Crystal	Symmetry	System	Functional	Remark	Result	measured
Ag(111) surface	-	t_film = 9.6 Å	LDA	-	electronic density of states near the Fermi level (within about 0.2 eV) 0.289 states/eV per atom	-
rhombohedral Bi₂Se₃	-	freestanding sheet, 3-layer	PBE+D3(BJ)	doubtful	mh* (harmonic average over directions) 1.938 mₑ	-
TiPtSTe₃	Pm	freestanding sheet, 1-layer slab	PBE+D3(BJ)	-	calculated VBM–CBM gap 0.00 eV	-
ordered YGaAl₀.₅In₀.₅N₃	P1	-	LDA	-	average nearest-neighbor distance around In (CN = 4) 2.130 Å	-
Au₂CdHfSn₂	R3m	point defect Sb_Sn (10-fold site), 1-in-8 replacement	PBE	-	substitution energy E_sub 0.40 eV	-
alpha-WO₃	P4/nmm	-	SevenNet-0 (machine-learned potential)	-	K0 191 GPa	WO3 (P21/c): bulk modulus = 27 GPa
TiNbRu₄Al₂	R3̄m	-	r2SCAN+D3(BJ)	doubtful	electronic density of states near the Fermi level (within about 0.4 eV) 0.448 states/eV per atom	-
GaN(101̄0) surface	-	t_film = 8.3 Å	LDA	doubtful: it includes the strain energy of another functional's geometry	surface energy per unit area 2.05 J/m^2	-
PbCd₅SeS₄Te	Cm	-	PBEsol	-	crystal density 5.519 g/cc; mean nearest-neighbour (NN) spacing 2.575 Å; lattice constant a 14.51 Å; unit-cell parameter b 4.299 Å; c-axis lattice parameter 12.23 Å; ∠(a, c) of the conventional cell 119.5 deg	-
HfZr₂CN₂	P3m1	point defect Vac_Hf⁰, pure-element reservoirs, 24-atom supercell	PET-MAD-S 1.6 (machine-learned potential)	-	defect formation energy 5.26 eV	-
anatase-type ZrO₂(110) surface	-	t_film = 5.7 Å	CHGNet 0.3.0 (machine-learned potential)	-	surface energy per unit area 1.17 J/m^2	ZrO2 (monoclinic, P21/c): mean surface energy = 1.9 J/m² (surface enthalpy, derived from experimental data)
GeSi2N4	Cc	Sb substituting for Ge, 1 in 4	PBE	-	total spin magnetic moment of the cell 0.926 μ_B; highest spin moment of any atom 0.164 μ_B	-